Computed values

a single Ag adatom on monolayer 1T-ZrS2 / transition-state theory on rev-vdW-DF2 with r²SCAN+rVV10's prefactor (remark: the same calculation in r2SCAN+rVV10 missed its lab check on barriers) / adatom hop rate per path along the easy diffusion direction at 25 °C: 4.2e+09 s⁻¹ / adatom hop rate per path along the easy diffusion direction at 100 °C: 1.4e+10 s⁻¹ / adatom hop rate per path along the easy diffusion direction at 250 °C: 5.8e+10 s⁻¹
amorphous In-Ga-Zn oxide (In:Ga:Zn = 3:1:1), O atom (neighbours Ga at 1.88 Å (which has 5 O), Zn at 1.95 Å (4 O), In at 2.11 Å (6 O); 2.21 Å from the defect) at an O vacancy (charge +2; the missing O was bonded to 1 In and 2 Ga; nearest metals Ga at 2.1 Å, Ga at 2.2 Å, In at 2.8 Å, In at 3.4 Å and In at 3.5 Å), 1 eV broadening, energy scale calibrated to ZnO's measured peak / r²SCAN with half a core hole (remark: not checked against measurements; a learned potential made the glass) / maximum cross-section σ<sub>max</sub> of the 1st of 2 O K-edge absorption peaks: 0.99 Mb / σ<sub>peak</sub> (O K-edge, 2nd of 2 peaks): 0.96 Mb
antipolar orthorhombic (Pbca) ZrO<sub>2</sub> doped with 6.25 cat.% Ga, charge-compensated by oxygen vacancies on 1.56% of the O sites, clamped to the polar phase's (111) plane at +3% biaxial strain, in its own lowest orientation, one quasi-random Zr30Ga2O63 cell / DFT (PBEsol) (remark: not checked against measurements) / pseudocubic short-axis length: 5.088 Å / intermediate pseudocubic lattice parameter: 5.128 Å / longest edge of the pseudocubic cell: 5.282 Å
hydroxylated α-cristobalite SiO<sub>2</sub>(101) (single silanols, 4.9 OH/nm²), band of the O-H stretch of weakly hydrogen-bonded OH bonded to Si (2 modes per cell) at the reacting site before the step Zn-O-H* + HfCl4 → Zn-O-HfCl3* + HCl (earlier: ZnMe2 binds at O-H and loses Me as CH4, then H2O replaces the grafted group's Me with OH, releasing CH4), 1.6 nm² cell / r²SCAN+rVV10 (remark: such values missed their lab check in r2SCAN+rVV10) / harmonic wavenumber of the lowest mode in the band: 3681 cm^-1 / highest harmonic normal-mode frequency within the band: 3703 cm^-1
amorphous indium-zinc oxide (1:2 In:Zn), O atom (neighbours Zn at 1.86 Å (which has 4 O), Zn at 1.90 Å (4 O), Zn at 1.90 Å (4 O)), defect-free, quenched sample 6, 1 eV broadening, energy scale calibrated to ZnO's measured peak / r²SCAN with half a core hole (remark: such values missed their lab check; a learned potential made the glass) / O K-edge absorption threshold (taken at a cross-section of 0.25 Mb): 531.57 eV / O K-edge XAS centroid (528–548 eV): 538.66 eV / location of the 1st of 3 maxima in the O K-edge absorption cross-section: 534.9 eV / O K-edge XAS peak position (peak 2 of 3): 536.8 eV / O K-edge XAS peak energy E<sub>peak</sub> (3rd of 3): 539.4 eV
insertion reaction SiF<sub>4</sub> + SiHCl → SiHClFSiF<sub>3</sub> in the gas phase / CCSD(T)//ωB97X-D3(BJ) (remark: the same calculation in ωB97M-V missed its lab check on activation energies) / enthalpy of activation at 298 K (singlet pathway, from separated reactants): 50.5 kJ/mol
a-In–Ga–Zn–O with cation ratio In:Ga:Zn = 5:1:6, O atom (bonded to 1 Ga and 3 Zn at 1.91 to 2.05 Å), defect-free, quenched sample 7 / r2SCAN meta-GGA (remark: such values missed their lab check; a learned potential made the glass) / ¹⁷O QCC (C_Q): 2.57 MHz / η<sub>Q</sub>: 0.64
gas-phase oxygen atom transfer reaction RuCl2(CO)2 + N2O → RuOCl2(CO)2 + N2 / r²SCAN-D4//ωB97X-D3(BJ) (remark: the same calculation in ωB97M-V missed its lab check on activation energies; a far lower saddle may exist) / enthalpy of activation at 298 K (singlet pathway, from separated reactants): 72.8 kJ/mol
hydrogen interstitial (H_i) in amorphous In-W oxide with In:W = 5:1, charge -1, with H bonded to In at 1.92 Å, In at 1.92 Å, and 2.45 Å from the nearest O / r2SCAN meta-GGA (remark: a learned potential made the glass; this method's wavenumbers just missed their lab check) / highest-frequency H vibrational mode (harmonic): 1210 cm^-1 / H Bader charge: -0.41 e
bare CoSi2(111), ending in a Si-Co-Si trilayer, recoil ejection of Si from the surface, kick along the outward normal to the Si atom, which has 3 Si-Si and 3 Si-Co bonds to the surface and is outermost, 1.10 nm² cell at 0 K, one trajectory after a recoil of 6.962 eV / r²SCAN molecular dynamics / change in potential energy ΔU at t = 7.9 fs: 0.62 eV / change in potential energy ΔU at t = 16.46 fs: 1.91 eV / change in potential energy ΔU at t = 24.56 fs: 3.07 eV / change in potential energy ΔU at t = 36.2 fs: 4.32 eV / change in potential energy ΔU at t = 50.89 fs: 5.11 eV / change in potential energy ΔU at t = 66.29 fs: 5.71 eV
orthorhombic hafnium oxide HfO<sub>2</sub> (space group Pca2<sub>1</sub>), oxygen interstitial, net spin 1 μB at charge -1 and 0 μB at charge -2 / HISS (remark: one charge is never the lowest (negative U); such values missed their lab check) / ΔE<sub>rel</sub> at q = -1, initial geometry q = -2: 1.66 eV / S (q = -1, from the q = -2 geometry): 49 / ħω_eff, charge state q = -1, along the -1/-2 configuration coordinate: 30 meV / ΔE<sub>rel</sub> at q = -2, initial geometry q = -1: 2.02 eV / S (q = -2, from the q = -1 geometry): 55 / ħω_eff, charge state q = -2, along the -1/-2 configuration coordinate: 34 meV
hexagonal BN, boron on the nitrogen site paired with boron on the nitrogen site, at the measured lattice, charge -1, spin 1/2, about Cs symmetry, nucleus: B with 2 N at 1.47 to 1.51 Å and 1 B at 1.69 Å, 1.69 Å from the atom with the most spin, mean of 2 alike / PBEsol on HSE06 geometries / isotropic component of the boron-11 hyperfine interaction: 24.2 MHz / ¹¹B anisotropic hyperfine constant b (A∥ = a + 2b): 7.53 MHz / nuclear quadrupole coupling constant of ¹¹B: 2.99 MHz / spin-up minus spin-down electron count in the atom's Voronoi cell: 0.117 electrons
SiHCl<sub>3</sub> on bare TiN(111) (Ti termination), coverage 1.08 per nm², intact / rev-vdW-DF2 (remark: at best metastable, as a reacted form is lower in r2SCAN+rVV10) / shortest bond from adsorbate Cl to surface Ti: 2.56 Å
individual Ta adatom on Ti(0001) at +3% (tensile) in-plane biaxial strain / r²SCAN+rVV10 (remark: this method missed its lab check on metal adatoms; functionals disagree on its spin) / energy of adsorption from the free atom (negative for stable adsorption): -5.842 eV
Ge (space group Fd-3m), ordered alloy with In on 1 of 16 Ge sites, neutral Ge15In cell of symmetry F-43m, in shear on (111) along [11-2], other stresses relaxed / r2SCAN meta-GGA / relative volume change at 1.4% shear strain: 0.0 % / relative volume change at 3.5% shear strain: 0.0 % / relative volume change at 7% shear strain: 0.0 % / relative volume change at 10.5% shear strain: -0.2 % / relative volume change at 14% shear strain: -0.3 % / relative volume change at 17.5% shear strain: -0.4 %
NbB2 (space group P6/mmm), Ni migration by the interstitial mechanism / r2SCAN meta-GGA (remark: not checked against measurements; the ideal crystal is unstable in this method) / activation energy for migration within the (001) plane: 2.43 eV / migration barrier in all three dimensions: 2.62 eV / transition-state solution energy of Ni, highest saddle, vs. elemental bulk Ni: 6.97 eV / true interstitial energy above the ground-state configuration on a host lattice site: 2.21 eV / interstitial migration energy E<sub>m</sub> along a path that never takes a substitutional site: 0.22 eV
2×1-reconstructed clean Si(001) surface at +3.0% biaxial in-plane strain, neutral Sb atom on Si's site, 2.51 nm² cell / rev-vdW-DF2//r²SCAN+rVV10 (remark: r2SCAN+rVV10 missed its lab check; a bare dimer is flat rather than buckled in some state; on this stretched face a flat dimer may be lower; the reference has a trapped carrier, so it depends on that one's depth) / E<sub>seg</sub>(9→2), negative = favourable: -0.46 eV / segregation energy to the 3rd atomic layer from the 9th, between the dimer rows (negative = energetically favored): -0.35 eV / segregation energy to the 4th atomic layer from the 9th, between the dimer rows (negative = energetically favored): -0.28 eV / segregation energy from layer 9 to layer 4 (beneath a dimer row), negative if favorable: -0.24 eV / layer-9-to-layer-6 segregation energy, negative values favour segregation: -0.12 eV
rhombohedral TiBaO<sub>3</sub>, interstitial iron atom / DD-RSH-CAM (remark: a lower state may be missing; less sure for a partly filled d or f shell; this method missed its lab check) / transition level (3+/4+) above E<sub>v</sub>: 0.97 eV / transition level (3+/4+) below E<sub>c</sub>: 4.22 eV
carbon on the oxygen site near the interface of a-HfO<sub>2</sub> on a-InGaZnO<sub>4</sub>, 3.7 Å into the amorphous InGaZnO4 from interface 2 / TASK (remark: one site in one model; shallow levels aren't counted; includes a wider rearrangement of the stack) / stable charge state q at E<sub>F</sub> = E<sub>V</sub> (amorphous InGaZnO<sub>4</sub>): 6 e / equilibrium charge state at E<sub>F</sub> = E<sub>C</sub> in a-InGaZnO<sub>4</sub>: 4 e
amorphous gallium-zinc oxide (1:5 Ga:Zn), O atom (bonded to 4 Zn; to 3 Zn without the defect; 2.79 Å from the defect) at interstitial H (charge -1; as H on metal; nearest metals Zn at 1.6 Å, Zn at 1.7 Å, Ga at 3.3 Å, Zn at 3.4 Å and Zn at 3.5 Å) / r2SCAN meta-GGA (remark: not checked against measurements; a learned potential made the glass; usually not the lowest form at this charge; includes a lasting rearrangement of the glass; without the cell's charged background, about 0.2 eV higher per unit of positive charge; with the core hole its sign may differ) / O 1s binding energy shift in the initial-state approximation, relative to the O mean in the pristine film: 0.23 eV / ΔE<sub>B</sub>(O 1s, initial state) with respect to the same site in the defect-free cell: 0.53 eV
HfSiO4 (space group I41/amd), Al on Si's site next to Ti on Hf's site, charge +2, spin 3/2, about C1 symmetry, nucleus: O with 1 Si at 1.63 Å, 1 Hf at 2.27 Å and 1 Ti at 2.30 Å, 4.04 Å from the atom with the most spin / HSE06 hybrid DFT / isotropic ¹⁷O hyperfine constant A<sub>iso</sub>: -24.7 MHz / ¹⁷O dipolar hyperfine coupling T (A∥ = a<sub>iso</sub> + 2T): -18.0 MHz / ¹⁷O C<sub>Q</sub>: 4.35 MHz / quadrupolar asymmetry parameter η<sub>Q</sub>: 0.77 / spin-up minus spin-down electron count in the atom's Voronoi cell: 0.347 electrons / site-projected net spin of s character (PAW sphere): 0.011 electrons
clean Mo(110) surface, surface Mo atom (bonded to 10 Mo, and to Cl of the adsorbate; level with the adsorbate-free surface's top heavy atom; one of 6 alike) beside intact adsorbed WCl5, coverage 0.89 per nm² / RPBE ΔSCF on r²SCAN+rVV10 geometries (remark: its lab check passed, but had no case like this; at best metastable, as a reacted form is lower) / Mo 3d5/2 BE (vs. E<sub>F</sub>, one-point calibration to experiment): 227.70 eV / molybdenum 3d5/2 core-electron binding energy shift (ΔCEBE) from the same level in the substrate: -0.20 eV
amorphous Ga-Zn oxide (Ga:Zn = 2:1), Ga atom (bonded to 4 O; 3.75 Å from the defect) at an O vacancy with one H 2.2 Å away (charge -1; as H on metal; the missing O was bonded to 2 Ga and 1 Zn; the metals nearest to the vacant site are Ga at 1.2 Å, Zn at 1.9 Å, Ga at 2.4 Å, Ga at 2.7 Å and Zn at 3.1 Å) / LAK on r²SCAN geometries (remark: such values missed their lab check; a learned potential made the glass; metals trap two of the electrons) / ⁷¹Ga NMR quadrupolar coupling parameter C_Q: 10.3 MHz
amorphous indium-gallium oxide (1:1 In:Ga), O atom (bonded to 1 In and 2 Ga at 1.87 to 2.16 Å), defect-free, quenched sample 5 / HSE06 on r²SCAN geometries (remark: such values missed their lab check; a learned potential made the glass) / ¹⁷O QCC (C_Q): 5.95 MHz
NiAl (space group Pm-3m), randomly placed P atoms on Al sites, 2.8 per 100 lattice sites, or 6% of the Al sites / r²SCAN on PBEsol geometries / approximate relative contribution of nickel to the PDOS at E<sub>F</sub>: 90 % / approximate relative contribution of aluminum to the PDOS at E<sub>F</sub>: 8 % / approximate relative contribution of phosphorus to the PDOS at E<sub>F</sub>: 1 %
a-In–Ga–Zn–O with cation ratio In:Ga:Zn = 2:1:3, Zn atom (bonded to 4 O; to 5 O without the defect; 2.34 Å from the defect) at an O vacancy holding one H (charge +1; as H on metal; the missing O was bonded to 3 In and 1 Zn; nearest metals In at 2.0 Å, Zn at 2.3 Å, In at 2.4 Å, In at 2.5 Å and Zn at 2.8 Å) / r2SCAN meta-GGA (remark: not checked against measurements; a learned potential made the glass; without the cell's charged background, about 0.2 eV higher per unit of positive charge; with the core hole its sign may differ) / Zn 1s binding energy shift in the initial-state approximation, relative to the Zn mean in the pristine film: 0.25 eV / ΔE<sub>B</sub>(Zn 1s, initial state) with respect to the same site in the defect-free cell: 0.46 eV
amorphous ZrO<sub>2</sub>/amorphous SiO<sub>2</sub> heterostructure, Si atom (bonded to 3 O at 1.54 to 1.56 Å; 2.2 Å from the defect's centre; 3.6 Å into the amorphous SiO2 from the interface) at an O vacancy (charge +2; 3.1 Å into the amorphous SiO2 from the interface) in a stack / r²SCAN ΔSCF on HSE06 geometries (remark: atoms' shifts narrowly missed their lab check; one small model of the interface; a final state kept from drawing electrons into an empty level; the frozen core made Si's shifts 12% too large in test molecules) / Si 2p BE shift vs. the same atom without the defect: 1.87 eV
a bilayer of α-In2Se3-type In2S3 (fourfold side up) on α-In2Se3-type In2S3 (fourfold side down) sliding from AbBcA BaCcB to AbBcA CbAaC stacking, under a vertical pressure of 2 GPa, sites lettered from the bottom, anions in capitals / r²SCAN+rVV10 (remark: not checked against measurements) / magnitude of the electrostatic potential step across a lone α-In<sub>2</sub>Se<sub>3</sub>-type In<sub>2</sub>S<sub>3</sub> layer on this lattice: 1.64 V
a-In–Ga–Zn–O with cation ratio In:Ga:Zn = 5:1:3, O atom (bonded to 3 In; 3.62 Å from the defect) at an O vacancy (charge +2; the missing O was bonded to 2 In and 2 Zn; nearest metals In at 2.1 Å, Zn at 2.2 Å, In at 2.6 Å, Zn at 2.8 Å and In at 3.4 Å) / r2SCAN meta-GGA (remark: not checked against measurements; a learned potential made the glass; without the cell's charged background, about 0.2 eV higher per unit of positive charge; with the core hole its sign may differ) / O 1s binding energy shift in the initial-state approximation, relative to the O mean in the pristine film: 0.05 eV / ΔE<sub>B</sub>(O 1s, initial state) with respect to the same site in the defect-free cell: 0.28 eV
Ru(acac)2(CO)2 adsorbed on Ru(10-15) precovered with 8.9 H per nm², 1.69 nm² cell, acac: acetylacetonate / RPBE//rev-vdW-DF2 (remark: the same calculation in rev-vdW-DF2 missed its lab check on clean surfaces; an adsorbed state may be short-lived; it binds differently on the clean surface) / change in adsorbate binding energy from the clean surface (positive = weakened, negative = strengthened): 1.25 eV
4H-SiC (P63mc) with Ti on 6.25% of the C sites (3.0×10²¹ cm⁻³), periodic array of neutral dopants, site beside 4 Si (quasi-cubic), at the undoped r2SCAN lattice, site symmetry m, no spin-orbit coupling / TASK on r²SCAN geometries (remark: not checked against measurements; the structure may be peculiar to so small a cell) / calculated mean energy of the second-lowest Ti d level in the gap (above the valence band edge): 2.12 eV / calculated bottom of the second-lowest Ti d level in the gap (above the valence band edge): 1.66 eV / calculated top of the second-lowest Ti d level in the gap (above the valence band edge): 2.77 eV / filling of the second-lowest Ti d level in the gap: 100 % / share on Ti of the second-lowest Ti d level in the gap: 52 %
reaction Ru(chd)(CO)3* → Ru(CO)3* + chd* on Al-terminated RuAl(100) precovered with 6.2 CH3 per nm², 1.61 nm² cell, chd: 1,3-cyclohexadiene / RPBE//rev-vdW-DF2 (remark: DFT didn't follow the whole path; the reactant is unbound in this method, so this means little) / activation barrier relative to the adsorbed reactant: 2.30 eV